Task: estimate the BLYP result for a neutral indium vacancy (V_In) (site 1 of 2) in CsYIn2Cl6 (space group R3) (30-atom supercell, referenced to the pure elements) (remark: doubtful: it includes the strain energy of another functional's geometry).
Answer: E_f 2.18 eV

Q: What does SevenNet-l3i5 (machine-learned potential) give for the neutral hydrogen interstitial (H_i) in W3VS5Se3 (space group P3m1) (36-atom supercell, referenced to the pure elements) (remark: doubtful: it includes the strain energy of another functional's geometry)?
A: The E_f is 1.73 eV.

Task: estimate the MS-B86bl result for a neutral aluminum vacancy (V_Al) (next to 8 Ru) in Ru2RhAl3 (space group P4/mmm) (24-atom supercell, referenced to the pure elements) (remark: doubtful: it includes the strain energy of another functional's geometry).
Answer: E_f 5.01 eV

Q: What does HSE06 hybrid DFT give for a neutral yttrium-on-aluminum antisite (Y_Al) (site 2 of 2) in YSc2RhAl3Si2 (space group Amm2) (36-atom supercell, referenced to the pure elements) (remark: doubtful: it includes the strain energy of another functional's geometry)?
A: The E_f is 2.24 eV.

Q: What does r2SCAN meta-GGA give for a neutral P vacancy (site 2 of 3) in In5P3AsSb (space group Cm) (30-atom cell, from the pure elements)?
A: The E_f is 2.64 eV.

Task: estimate the DFT-LDA result for a neutral In vacancy (site 4 of 5) in In5GaP3As3 (space group Pmm2) (24-atom cell, from the pure elements) (remark: doubtful: it includes the strain energy of another functional's geometry).
Answer: E_f 3.55 eV

Q: What does PET-OMat-S+D3(BJ) (machine-learned potential) give for neutral interstitial zinc (Zn_i) in Cd2Zn6S5Se3 (space group P3m1) (48-atom supercell, referenced to the pure elements) (remark: doubtful: the cells may differ in a second way, such as a distortion that only some of them made, so their differences needn't come from the stated change)?
A: The E_f is 1.89 eV.

Task: estimate the r2SCAN+SOC result for a neutral palladium vacancy (V_Pd) (site 3 of 4) in Ti2NbPd9 (space group P4/mmm) (48-atom supercell, referenced to the pure elements) (remark: doubtful: it includes the strain energy of another functional's geometry).
Answer: E_f 2.16 eV

Task: estimate the DFT-LDA result for neutral interstitial silicon (Si_i) in Zr3TiWSi3 (space group P-6c2) (32-atom supercell, referenced to the pure elements) (remark: doubtful: it includes the strain energy of another functional's geometry).
Answer: E_f -0.51 eV

Task: estimate the SevenNet-0 (machine-learned potential) result for a neutral Mg vacancy (site 1 of 3) in Mg3Cd2ZnSe6 (space group P3m1) (48-atom cell, from the pure elements).
Answer: E_f 3.94 eV

Q: What does HSE06 hybrid DFT give for a neutral O vacancy (site 2 of 2) in K2PbCr2O8 (space group R-3m) (26-atom cell, from the pure elements) (remark: doubtful: it includes the strain energy of another functional's geometry)?
A: The E_f is 2.06 eV.

Task: estimate the r2SCAN+SOC result for a neutral titanium vacancy (V_Ti) in HfTiCu2Ge4 (space group P4mm) (32-atom supercell, referenced to the pure elements) (remark: doubtful: it includes the strain energy of another functional's geometry).
Answer: E_f 3.19 eV

Task: estimate the rVV10 result for a neutral selenium-on-molybdenum antisite (Se_Mo) (site 2 of 2) in NbWMo2Se8 (space group Cm) (24-atom supercell, referenced to the pure elements).
Answer: E_f 4.46 eV

Task: estimate the DFT (PBEsol) result for a neutral magnesium vacancy (V_Mg) in Mg2Hf2Zr (space group I4/mmm) (25-atom supercell, referenced to the pure elements).
Answer: E_f 1.46 eV

Q: What does r2SCAN meta-GGA give for a neutral antimony-on-phosphorus antisite (Sb_P) in GaB4P4Sb (space group I-4) (30-atom supercell, referenced to the pure elements)?
A: The E_f is 2.03 eV.

Q: What does rVV10 give for neutral interstitial selenium (Se_i) in Hf2SnSe6 (space group C2/m) (27-atom supercell, referenced to the pure elements)?
A: The E_f is 1.10 eV.